Sn4Te3Se (Pm-3m, no. 221) by r2SCAN -> highest Gamma-point phonon wavenumber of the calculated cell 78.18 cm⁻¹
MgZnV2O6 (Amm2) by CHGNet 0.3.0 (machine-learned potential) -> highest Gamma-point phonon wavenumber of the calculated cell 877.0 cm⁻¹, excess enthalpy over a mechanical mixture of Cmcm MgVO3 and Cmcm ZnVO3 -1.416 meV per atom
Pt12Si3Ge (P-42m) by PET-OMat-S (machine-learned potential) -> highest Gamma-point phonon wavenumber of the calculated cell 399.9 cm⁻¹
MnSbO4 (P2/c, no. 13) by r2SCAN -> highest Gamma-point phonon wavenumber of the calculated cell 732.1 cm⁻¹, max. atomic spin moment ms 3.463 Bohr magnetons
PbGeSn4S4TeSe (Cm) by PET-MAD-S 1.6 (machine-learned potential) -> highest Gamma-point phonon wavenumber of the calculated cell 244.9 cm⁻¹
K2C4N4IBr (C2/m) by PET-MAD-S 1.6 (machine-learned potential) -> highest Gamma-point phonon wavenumber of the calculated cell 2168 cm⁻¹
KUO3 (Pm-3m) by PBEsol+U (remark: doubtful) -> highest Gamma-point phonon wavenumber of the calculated cell 819.8 cm⁻¹
MoAl3Cu2 (Imm2, no. 44) by EAM (force field) (remark: doubtful: it relaxed to a cell whose proportions differ from the given one's by over 8%) -> highest Gamma-point phonon wavenumber of the calculated cell 299.1 cm⁻¹, excess enthalpy over a mechanical mixture of R32 MoAl5 and R32 MoCu5 -84.46 meV per atom